Relaxed structures from a DFT study of C substituting for Si at the coincidence interface of Pnma NiSi(010) with two sheets of graphene

They can include metastable forms and reference structures, such as a clean host or a free molecule. Learned potentials proposed many of the starting structures, and made any amorphous part.

A slab (C85Ni65Si64), relaxed in r2SCAN+rVV10 with the first 58 atoms held:
214
Lattice="5.0979 5.5565 0 -10.1958 11.1131 0 0 0 31.92" pbc="T T F"
C -0.594 2.065 9.863
C 0.781 2.507 9.867
C -1.647 3.036 9.866
C 1.106 3.917 9.866
C -1.322 4.446 9.875
C 2.48 4.359 9.868
C 0.053 4.889 9.871
C -3.749 4.976 9.891
C -2.375 5.417 9.891
C 2.805 5.77 9.868
C -4.802 5.947 9.9
C 4.179 6.213 9.862
C 0.378 6.3 9.873
C 1.752 6.742 9.866
C -2.049 6.828 9.9
C -0.675 7.27 9.892
C -4.477 7.357 9.908
C -3.103 7.799 9.903
C -6.905 7.886 9.902
C 2.077 8.152 9.867
C -5.531 8.328 9.909
C -0.35 8.68 9.893
C -7.959 8.858 9.888
C 1.024 9.122 9.882
C -2.778 9.209 9.908
C -5.206 9.739 9.904
C -1.403 9.651 9.904
C -3.831 10.181 9.909
C -7.634 10.268 9.876
C -6.26 10.71 9.884
C -1.078 11.061 9.904
C -8.687 11.239 9.863
C -3.506 11.59 9.909
C -2.132 12.033 9.91
C -5.935 12.12 9.878
C -8.362 12.648 9.864
C -4.56 12.562 9.895
C -6.988 13.09 9.866
C -4.235 13.972 9.882
C -6.663 14.5 9.867
C -5.289 14.943 9.87
C -4.963 16.354 9.863
Si -2.741 3.088 13.341
Si 2.358 3.109 13.333
Si -0.199 5.089 13.341
Si -2.754 8.647 13.346
Si -7.851 8.66 13.332
Si -5.306 10.656 13.338
Si -0.206 10.655 13.345
Si -5.287 16.213 13.329
Ni 0.627 1.664 13.402
Ni -1.927 6.532 13.411
Ni 3.173 6.527 13.409
Ni -4.482 7.213 13.417
Ni 0.625 7.204 13.419
Ni -7.029 12.102 13.413
Ni -1.935 12.096 13.412
Ni -4.481 12.772 13.406
C 0.434 1.023 6.499
C -0.619 1.996 6.499
C 2.134 2.876 6.499
C -0.294 3.405 6.5
C 1.08 3.849 6.5
C -2.721 3.934 6.506
C -1.347 4.378 6.504
C 3.833 4.728 6.5
C -3.775 4.907 6.512
C 1.405 5.257 6.5
C 2.78 5.701 6.5
C -1.022 5.786 6.506
C 0.352 6.23 6.504
C -3.45 6.315 6.514
C -5.877 6.845 6.517
C -2.076 6.759 6.512
C 3.105 7.109 6.5
C -4.503 7.288 6.517
C 0.677 7.638 6.506
C -6.931 7.818 6.516
C 2.051 8.082 6.504
C -1.75 8.168 6.514
C -0.376 8.611 6.512
C -4.178 8.697 6.518
C -2.804 9.14 6.518
C -6.606 9.226 6.513
C -5.232 9.67 6.516
C -0.051 10.02 6.514
C -7.659 10.199 6.508
C -2.479 10.549 6.518
C -1.105 10.993 6.517
C -4.906 11.078 6.513
C -3.532 11.522 6.516
C -7.334 11.607 6.505
C -5.96 12.051 6.508
C -8.387 12.58 6.501
C -3.207 12.93 6.513
C -5.635 13.459 6.505
C -4.26 13.903 6.508
C -6.688 14.432 6.501
C -3.935 15.312 6.505
C -4.989 16.285 6.501
Si -0.926 2.23 14.948
Si -3.485 5.94 14.941
Si 1.622 5.942 14.95
Si -6.045 7.809 14.943
Si -0.934 7.797 14.942
Ni 0.729 9.317 14.95
Ni 0.735 3.761 14.954
Ni -1.818 4.416 14.957
Ni 3.286 4.428 14.96
Ni -4.381 9.331 14.952
Ni -6.932 9.993 14.954
Ni -1.835 9.982 14.954
Si -8.587 11.529 14.958
Si -3.495 11.518 14.951
Si -6.035 13.362 14.95
Ni -4.374 14.892 14.955
Si -2.758 3.147 16.604
Si 2.333 3.186 16.627
Si -0.213 5.007 16.615
Ni -1.897 6.515 16.619
Ni 3.206 6.527 16.649
Ni -4.465 7.21 16.629
Ni 0.654 7.199 16.633
Si -7.888 8.744 16.612
Si -2.787 8.71 16.595
Si -5.335 10.598 16.605
Si -0.233 10.578 16.591
Ni -1.913 12.098 16.632
Ni -4.464 12.788 16.649
Si -5.309 16.143 16.626
Ni 0.649 1.668 16.659
Ni -7.005 12.113 16.654
Si -3.512 5.901 18.246
Ni -1.826 9.982 18.244
Si -0.952 2.241 18.318
Ni 0.739 3.754 18.305
Ni -1.815 4.409 18.284
Ni 3.298 4.447 18.318
Si 1.612 5.936 18.299
Si -6.077 7.847 18.256
Si -0.948 7.792 18.255
Ni -4.385 9.328 18.277
Ni 0.737 9.289 18.254
Ni -6.926 10.024 18.283
Si -8.599 11.533 18.328
Si -3.52 11.495 18.277
Si -6.047 13.386 18.317
Ni -4.36 14.904 18.321
Si -2.779 8.642 19.841
Ni -1.922 6.481 19.877
Ni -4.481 7.192 19.877
Ni 0.638 7.202 19.933
Si -0.224 10.558 19.906
Ni -1.908 12.099 19.872
Ni -4.432 12.799 19.94
Ni 0.647 1.679 19.999
Si -2.804 3.171 19.976
Si 2.321 3.222 20.004
Si -0.228 5.004 19.965
Ni 3.204 6.546 19.997
Si -7.857 8.769 19.976
Si -5.352 10.617 19.957
Ni -7.001 12.141 19.999
Si -5.3 16.144 20.03
Ni -1.843 9.914 21.425
Si -6.062 7.801 21.548
Ni -4.355 9.318 21.496
Ni 0.719 3.773 21.645
Ni -1.872 4.438 21.619
Si -3.555 5.942 21.572
Si 1.594 5.985 21.641
Si -0.996 7.753 21.555
Si -3.335 11.566 21.626
Si -5.988 13.455 21.591
Si -0.958 2.256 21.702
Ni 3.28 4.496 21.695
Ni 0.665 9.342 21.654
Ni -6.917 9.958 21.704
Si -8.591 11.561 21.695
Ni -4.283 14.917 21.754
Si -2.775 8.724 23.142
Si -5.125 10.658 23.147
Si -0.265 5.102 23.237
Ni -2.022 6.556 23.217
Ni -4.514 7.233 23.157
Ni 0.573 7.257 23.208
Si -0.667 10.755 23.151
Ni -6.895 12.125 23.151
Ni -4.352 12.843 23.213
C -2.994 14.271 23.174
Si 2.344 3.141 23.329
Ni 0.681 1.658 23.428
Si -2.895 3.305 23.402
Ni 3.145 6.664 23.413
Si -5.345 16.277 23.368
Ni -1.934 12.684 23.541
Ni -6.778 9.531 24.245
Ni -4.137 14.895 24.549
Ni 0.222 9.268 24.589
Ni 0.745 3.845 24.766
Ni 3.242 4.518 24.779
Si -3.841 5.744 24.822
Ni -4.174 9.382 24.776
Si -1.012 2.551 24.87
Ni -1.809 4.73 24.881
Si -8.078 11.306 24.945
Si -5.997 13.613 24.925
Si 1.461 5.965 24.98
Si -3.296 11.479 25.073
Si -0.751 7.012 25.193
Ni -5.58 11.511 25.221
Si -5.605 7.813 25.323
Si -1.972 9.188 25.449
Ni -1.009 11.231 25.405

A slab (C84Ni65Si65), relaxed in r2SCAN+rVV10 with the first 58 atoms held:
214
Lattice="5.0979 5.5565 0 -10.1958 11.1131 0 0 0 31.92" pbc="T T F"
C -0.594 2.065 9.863
C 0.781 2.507 9.867
C -1.647 3.036 9.866
C 1.106 3.917 9.866
C -1.322 4.446 9.875
C 2.48 4.359 9.868
C 0.053 4.889 9.871
C -3.749 4.976 9.891
C -2.375 5.417 9.891
C 2.805 5.77 9.868
C -4.802 5.947 9.9
C 4.179 6.213 9.862
C 0.378 6.3 9.873
C 1.752 6.742 9.866
C -2.049 6.828 9.9
C -0.675 7.27 9.892
C -4.477 7.357 9.908
C -3.103 7.799 9.903
C -6.905 7.886 9.902
C 2.077 8.152 9.867
C -5.531 8.328 9.909
C -0.35 8.68 9.893
C -7.959 8.858 9.888
C 1.024 9.122 9.882
C -2.778 9.209 9.908
C -5.206 9.739 9.904
C -1.403 9.651 9.904
C -3.831 10.181 9.909
C -7.634 10.268 9.876
C -6.26 10.71 9.884
C -1.078 11.061 9.904
C -8.687 11.239 9.863
C -3.506 11.59 9.909
C -2.132 12.033 9.91
C -5.935 12.12 9.878
C -8.362 12.648 9.864
C -4.56 12.562 9.895
C -6.988 13.09 9.866
C -4.235 13.972 9.882
C -6.663 14.5 9.867
C -5.289 14.943 9.87
C -4.963 16.354 9.863
Si -2.741 3.088 13.341
Si 2.358 3.109 13.333
Si -0.199 5.089 13.341
Si -2.754 8.647 13.346
Si -7.851 8.66 13.332
Si -5.306 10.656 13.338
Si -0.206 10.655 13.345
Si -5.287 16.213 13.329
Ni 0.627 1.664 13.402
Ni -1.927 6.532 13.411
Ni 3.173 6.527 13.409
Ni -4.482 7.213 13.417
Ni 0.625 7.204 13.419
Ni -7.029 12.102 13.413
Ni -1.935 12.096 13.412
Ni -4.481 12.772 13.406
C 0.489 1.087 6.504
C -0.565 2.06 6.505
C 2.188 2.939 6.505
C -0.239 3.469 6.505
C 1.135 3.912 6.505
C -2.667 3.998 6.512
C -1.293 4.442 6.51
C 3.888 4.792 6.505
C -3.721 4.971 6.517
C 1.46 5.321 6.506
C -0.968 5.85 6.512
C 2.834 5.765 6.505
C 0.406 6.294 6.51
C -3.395 6.379 6.519
C -2.021 6.823 6.518
C -5.823 6.908 6.522
C 3.159 7.173 6.505
C -4.449 7.352 6.522
C 0.732 7.702 6.512
C -6.876 7.881 6.521
C 2.105 8.146 6.509
C -1.696 8.231 6.52
C -0.322 8.675 6.517
C -4.123 8.761 6.522
C -2.749 9.204 6.523
C -6.551 9.29 6.518
C -5.177 9.734 6.521
C -8.979 9.819 6.51
C 0.003 10.084 6.519
C -7.605 10.263 6.513
C -2.424 10.613 6.523
C -4.852 11.142 6.518
C -1.05 11.057 6.522
C -3.478 11.586 6.521
C -7.279 11.671 6.51
C -5.905 12.115 6.513
C -8.333 12.644 6.506
C -3.152 12.994 6.518
C -5.58 13.523 6.51
C -4.206 13.967 6.513
C -6.634 14.496 6.506
C -4.934 16.349 6.506
Si -0.929 2.232 14.947
Si -3.486 5.944 14.945
Si -6.044 7.806 14.944
Si -0.936 7.796 14.945
Si -3.491 11.515 14.947
Si -6.035 13.361 14.949
Ni 0.73 3.763 14.956
Ni -1.822 4.418 14.961
Ni 3.283 4.428 14.96
Si 1.618 5.945 14.952
Ni -4.38 9.329 14.954
Ni 0.728 9.318 14.954
Ni -6.929 9.99 14.956
Ni -1.83 9.982 14.956
Si -8.587 11.522 14.952
Ni -4.372 14.89 14.956
Ni 0.646 1.666 16.65
Si -2.769 3.155 16.609
Si 2.327 3.178 16.619
Si -0.218 5.013 16.616
Ni -1.902 6.524 16.632
Ni 3.2 6.529 16.646
Ni -4.461 7.213 16.634
Ni 0.646 7.206 16.639
Si -7.878 8.737 16.613
Si -2.778 8.713 16.599
Si -5.331 10.593 16.605
Si -0.229 10.58 16.602
Ni -7.004 12.102 16.648
Ni -1.907 12.096 16.635
Ni -4.458 12.784 16.641
Si -5.314 16.142 16.62
Si -0.947 2.244 18.304
Ni 0.736 3.754 18.305
Ni -1.82 4.423 18.282
Ni 3.288 4.441 18.302
Si -3.511 5.922 18.27
Si 1.599 5.936 18.295
Si -6.062 7.825 18.277
Si -0.961 7.799 18.279
Ni -4.372 9.322 18.271
Ni 0.728 9.302 18.276
Ni -6.919 10.007 18.29
Ni -1.827 9.986 18.268
Si -8.6 11.518 18.311
Si -3.507 11.503 18.279
Si -6.053 13.379 18.297
Ni -4.364 14.889 18.302
Si -2.776 3.155 19.947
Ni -1.926 6.514 19.924
Ni -4.468 7.202 19.919
Ni 0.633 7.204 19.939
Si -2.788 8.698 19.915
Si -5.313 10.602 19.942
Si -0.238 10.573 19.93
Ni -1.912 12.101 19.918
Ni -4.452 12.789 19.937
Ni 0.648 1.665 19.984
Si 2.341 3.181 19.98
Si -0.235 5.019 19.955
Ni 3.196 6.535 19.966
Si -7.865 8.744 19.964
Ni -6.996 12.114 19.968
Si -5.317 16.148 19.982
Ni -1.859 9.971 21.549
Ni 0.728 3.749 21.605
Ni -1.85 4.424 21.608
Si -3.546 5.929 21.615
Si 1.604 5.965 21.627
Si -6.026 7.831 21.577
Si -0.994 7.774 21.6
Ni -4.361 9.326 21.598
Ni 0.708 9.282 21.586
Ni -6.892 10.026 21.615
Si -3.496 11.537 21.623
Ni -4.359 14.898 21.633
Si -0.974 2.245 21.666
Ni 3.274 4.455 21.659
Si -8.576 11.529 21.669
Si -6.013 13.364 21.659
Si -0.228 5.041 23.235
Ni -1.975 6.501 23.245
Ni 0.599 7.229 23.229
Si -2.779 8.665 23.239
Si -0.381 10.499 23.186
Ni -1.9 12.16 23.176
Ni 0.645 1.647 23.335
Si 2.316 3.157 23.31
Ni -4.481 7.151 23.329
Si -7.827 8.739 23.289
Si -5.26 10.595 23.283
Ni -6.954 12.12 23.335
Ni -4.406 12.801 23.282
Si -5.341 16.171 23.326
Si -2.843 3.254 23.375
Ni 3.155 6.615 23.368
Ni 0.754 3.781 24.804
Ni 3.236 4.521 24.806
Ni 0.435 9.205 24.793
Ni -4.296 14.888 24.82
Si -0.994 2.424 24.91
Ni -1.725 4.612 24.893
Si -3.63 5.715 24.936
Ni -4.19 9.378 24.877
Ni -6.847 9.982 24.855
Si -8.574 11.423 24.936
Si 1.467 5.922 24.994
Si -6.008 7.94 25.007
Si -6.119 13.601 24.984
Si -3.061 11.465 25.099
Si -0.736 6.993 25.202
Ni -0.795 11.304 25.295
Ni -5.205 11.666 25.323
Si -1.829 9.234 25.431
